DFT results

According to DFT-r2SCAN, the V_O–N complex in tetragonal ruthenium oxide (P4$_2$/mnm) (nearest neighbors of N: 3 Ru) (remark: run without spin, though r2SCAN would give the crystal moments) has a Bader charge of N of -0.81 e and a Bader volume of N of 10.2 Å³.

At the DFT-HSE06 level, Au on Si's site next to Te on Si's site in diamond cubic Si (Fd-3m) (charge +1, spin 1, about C3v symmetry, nucleus: Si with 3 Si at 2.32 to 2.34 Å and 1 Au at 2.40 Å, 2.4 Å from the atom with the most spin, mean of 3 alike) (remark: the ground state is unsure) shows a net spin on the atom (in its Voronoi cell) of 0.260 electrons, a net s spin on the atom (in its PAW sphere) of 0.011 electrons, a net p spin on the atom (in its PAW sphere) of 0.096 electrons and a net d spin on the atom (in its PAW sphere) of 0.005 electrons.